ordered SrSe$_{0.8}$Te$_{0.2}$ [I4/m, #87] | DFT-HSE06 | formation energy: -2.19 eV/atom
Cd2Zn4S3Se3 [P3m1], Sb substituting for S (site 1 of 3), 1 in 12 | DFT-PBEsol | substitution energy: 2.40 eV
FeLaSrBaO$_{6}$ [F$\bar{4}$3m, #216] | DFT-PBEsol (remark: not the ground state) | largest spin moment on one atom: 2.388 μB
NaKTeBr$_{6}$ [P312, #149], neutral missing bromine atom, 27 atoms/cell | TASK | net spin moment of the cell: 1 μB | largest spin moment on one atom: 0.341 μB
Si$_{2}$Se [Cmcm, #63], atomically thin sheet, number of layers: 1 | HSEsol | computed smallest direct gap: 0.662 eV
Yb2RuH6 [Fm-3m] | PBEsol+SOC (remark: 4f levels left out) | computed widest gap near the Fermi level: 2.394 eV | computed gap between filled and empty levels: 2.394 eV
AuRuTa [I4mm, #107] | DFT-r2SCAN | lattice constant a: 3.310 Å | lattice constant c: 8.939 Å | density: 16.24 g/cm³ | mean distance to the nearest neighbour: 2.699 Å | shortest distance between two atoms: 2.641 Å
Rh$_{4}$NbHf$_{5}$ (110) surface [P4/mmm, #123], 4.7 Å thick film | vdW-DF2 | work function: 4.18 eV